one S atom on free-standing monolayer h-BN with a six-atom hole (one ring) whose 6 rim atoms each carry one H by rev-vdW-DF2 on r²SCAN+rVV10 geometries (remark: r2SCAN+rVV10 missed the one such barrier measured; bonds of the sheet break open; partly strain, at r2SCAN+rVV10's lattice constant) => energy relative to the free atom (at the transition state for passing through) 0.59 eV, energy relative to an adatom on the pristine sheet (at the transition state for passing through) 1.57 eV
isolated Re atom on defective free-standing ML 1T-SnS2 (one V_S, upper S sublayer) by HSE06+rVV10 on r²SCAN+rVV10 geometries (remark: the same calculation in r2SCAN+rVV10 missed its lab check) => energy relative to the free atom (at the transition state for passing through) -3.96 eV, energy relative to an adatom on the pristine sheet (at the transition state for passing through) 0.06 eV
one Nb atom on free-standing monolayer 1H-MoTe2 with one Te vacancy in the upper face by rev-vdW-DF2 on r²SCAN+rVV10 geometries (remark: the same calculation in r2SCAN+rVV10 missed its lab check; the top is a crossing of two electronic states) => energy relative to the free atom (at the transition state for passing through) -2.09 eV, energy relative to an adatom on the pristine sheet (at the transition state for passing through) 0.31 eV
single P atom on a pristine freestanding 1H-WS2 monolayer by rev-vdW-DF2 on r²SCAN+rVV10 geometries (remark: r2SCAN+rVV10 missed the one such barrier measured; partly strain, at r2SCAN+rVV10's lattice constant) => energy relative to the free atom (at the transition state for passing through) 3.07 eV
one F atom on isolated single-layer graphene with a 6-atom vacancy of one ring by r²SCAN+rVV10 (remark: not checked against measurements; roughly relaxed, and needn't be a minimum or a saddle) => energy relative to the free atom (held at the neck of the widest channel) -1.19 eV
one Si atom on free-standing monolayer h-BN with a four-atom hole (one B and its three neighbours) by r²SCAN+rVV10 (remark: r2SCAN+rVV10 missed the one such barrier measured; bonds of the sheet break open) => energy relative to the free atom (at the transition state for passing through) -1.21 eV, energy relative to an adatom on the pristine sheet (at the transition state for passing through) -0.47 eV
Ga adatom on a free-standing 1T-HfSe2 monolayer with a nearest-neighbour Se divacancy across the layer, one vacancy in the top and one in the bottom face by rev-vdW-DF2 on r²SCAN+rVV10 geometries (remark: the same calculation in r2SCAN+rVV10 missed its lab check; may not be converged; the empty opening is metastable) => energy relative to the free atom (at the transition state for passing through) -2.16 eV, energy relative to an adatom on the pristine sheet (at the transition state for passing through) 0.09 eV
one H atom on defective freestanding ML h-BN (single V_B) by rev-vdW-DF2 on r²SCAN+rVV10 geometries (remark: r2SCAN+rVV10 missed the one such barrier measured; the top is no saddle, but the path's highest minimum; partly strain, at r2SCAN+rVV10's lattice constant) => energy relative to the free atom (at the transition state for passing through) -5.09 eV, energy relative to ½ H2 (at the transition state for passing through) -2.67 eV, energy relative to an adatom on the pristine sheet (at the transition state for passing through) -5.02 eV
one Ta atom on free-standing pristine monolayer 1H-WSe2, at 2% biaxial tension by RPBE on r²SCAN+rVV10 geometries (remark: the same calculation in r2SCAN+rVV10 missed its lab check; the top is a crossing of two electronic states) => energy relative to the free atom (at the transition state for passing through) -0.99 eV